rev-vdW-DF2//r²SCAN+rVV10 predicts that the reaction HfCp(NMe2)3 → Hf(C5H5)(NMe2)2* + NMe2* (HfCp(NMe2)3 = (cyclopentadienyl)tris(dimethylamido)hafnium) at a full inhibitor layer of 3-hexyne (bound by hexyne → C6H9* + ½ H2; 3.2 per nm²) on clean Ru(0001) surface (1.57 nm² cell) (remark: not checked against measurements; from a constrained structure, not a true saddle; the inhibitors move aside, over an unknown barrier) has an apparent barrier (transition state vs. separated reactants) of 3.09 eV, an activation energy E_a referenced to the adsorbed state of 3.81 eV and a change in transition-state energy on inhibition, inhibited minus uninhibited, most favourable site on each surface of 4.86 eV.
hybrid DFT (HSE06) predicts that a threefold-coordinated Si with two C and one N neighbours and an unpaired dangling bond, near the nitrided SiO2/4H-SiC(11-20) interface (0.6 Å into the 4H-SiC from interface 2, total charge 0, reaction: Si• + H2 → Si-H + H) (remark: one path at one site in one model; a doubtful saddle; no saddle lies above both ends; this method missed its lab check) has an activation barrier in the forward direction of 0.49 eV.
RPBE//rev-vdW-DF2 gives the elementary step Al(CH3)3Cl* + Ir(CO)3* → Ir(CH3)(CO)3* + Al(CH3)2Cl* on Al/Ir-terminated IrAl(110) (remark: this method puts whole depositions too far uphill) a surface reaction energy ΔE, each adsorbate in its own cell of -0.95 eV.
HSE06 at r²SCAN's lattice predicts that O_i in alpha-quartz silicon dioxide (#154) (charge 0, C1 symmetry, local vibrational mode: the 2nd highest of 2, mainly a stretch of Si-O, in a phonon gap) (remark: its lab check passed, but had no case like this; may lie within the host's longitudinal optical band) has an ω_harm of 902 cm^-1.
binary-encounter-Bethe (BEB) theory on Hartree-Fock orbitals with an ωB97M-V threshold gives gaseous MeSH (name: methanethiol) (remark: not checked against measurements) a total electron-impact ionization cross section at 10 eV of 0.114 Å², a total electron-impact ionization cross section at 12 eV of 0.519 Å², a total electron-impact ionization cross section at 15 eV of 1.31 Å², a total electron-impact ionization cross section at 20 eV of 2.94 Å², a total electron-impact ionization cross section at 30 eV of 5.18 Å² and a total electron-impact ionization cross section at 50 eV of 6.86 Å².
r²SCAN+rVV10//rev-vdW-DF2 gives the reaction SiH3SiHSiH3* → SiH3SiH* + SiH3* on Si-terminated NbSi2(10-12) (remark: not checked against measurements) a surface reaction energy ΔE, each adsorbate in its own cell of -0.68 eV.
r²SCAN+rVV10 on rev-vdW-DF2 geometries gives an ordered monolayer of C6H6O (R-OH → RO* + H*, R = phenyl, H* on a surface anion) on bare α-Al2O3(0001) (5.11 molecules per nm², 2 per cell) (remark: not checked against measurements) an energy of reaction per attached molecule starting from the unfunctionalised substrate and the gas (negative if downhill) of -2.07 eV.
r²SCAN+rVV10 gives an SnS-type monolayer of GeS (at -1% biaxial strain, in a form with the polar displacement turned along the zigzag axis, on the polar form's lattice) (remark: not checked against measurements; the gap closes away from the polar form, so it's sensitive to the k-mesh) a relative energy (polar phase set to zero) of 812.50 meV per 4-atom cell.
rev-vdW-DF2 predicts that the band of the Si-Si stretch of SiH2 bonded to C and Si (mixed with the motion of the slab's own bonds; one mode per cell) at the reacting site after the step SiH3CH3(g) → SiH2CH3* + H* (at an adatom and the nearest rest atom (bare Si and bare Si)) on clean Si(111)-2×2 with adatoms (1.5 nm² cell) (remark: the product may have lower forms) has an average length of the bonds undergoing the stretching vibration of 2.362 Å.
DD-r²SCAN predicts that In_Zn in IGZO (#10) (with its cations ordered, in its lowest form at each charge) (remark: not checked against measurements) has a min eig(P_ij), elastic dipole tensor, q = +1, E_F − E_VBM = 0 (positive for expansion) of 6.1 eV, a median eigenvalue of P_ij for q = +1 and E_F = E_v (positive = lattice expansion) of 8.5 eV and a P_1 in the +1 charge state for E_F = E_v (elastic dipole principal values ordered P_1 ≥ P_2 ≥ P_3, positive for dilatation of the crystal) of 12.8 eV.
hybrid DFT (HSE06) gives Al on W's site in a stack of orthorhombic Hf0.5Zr0.5O2 between W(001) electrodes (in the electrode's outer plane at interface 1, at a site bonded to 2 Hf + 8 W, 7.5×10¹³ per cm²) (remark: one site in one model) an atoms-in-molecules (AIM) net charge on the aluminum atom of 0.49 e.
r²SCAN+rVV10 gives a 2% biaxially stretched free-standing 2H-MoS2 monolayer containing one molybdenum monovacancy (remark: such values missed their lab check) a (2-/-) defect level above the top of the valence band of 1.67 eV, a (2-/-) defect level below the bottom of the conduction band of -0.38 eV and a charge-state transition energy E(-1/-2) on the absolute vacuum scale of -4.34 eV.
r²SCAN on HSE06 geometries predicts that P on N's site in wurtzite AlN (P63mc) (charge +1, spin 1/2, about C3v symmetry, nucleus: Al with 4 N at 1.88 to 1.90 Å, 3.63 Å from the atom with the most spin, mean of 6 alike) (remark: the isotropic part lacks core polarization) has an isotropic ²⁷Al HFCC of -2.20 MHz and a ²⁷Al anisotropic hyperfine constant b (A∥ = a + 2b) of 0.29 MHz.
ωB97X-D3(BJ) predicts that gas-phase SiH4 oxidative addition at (acac)Ir(COD) forming (acac)IrH(SiH3)(COD) (acac: acetylacetonate, cod: 1,5-cyclooctadiene) has a Hirshfeld charge on Ir in the product of 0.17 e.
scalar-relativistic r²SCAN gives a two-atom system of uncharged K and Rh in free space (lowest electronic state found, positive if the Rh end is positive) a dipole moment at a separation of 2 Å of -3.74 D and a dipole moment at a separation of 2.2 Å of -6.17 D.
RPBE//rev-vdW-DF2 gives Al(C2H5)3_ad → Al(C2H5)2_ad + C2H5_ad on O-precovered RuAl(100) (Al-term., 15.8 O_ad/nm²) (1.07 nm² cell) (remark: the surface itself rearranges; may include a further rebuilding of the surface) an E_a,app (from the gas-phase reactant) of -0.66 eV.